O vacancy in a stack of monoclinic HfO$_{2}$(001) sandwiched between TiN(111) electrodes, 0.9 Å from the electrode's outer plane at interface 2, at a site bonded to 1 Hf + 3 Ti, 6.3×10¹³ per cm² by DFT-HSE06 (remark: one site in one model) → Bader electrons gained by the electrode from the defect 0.86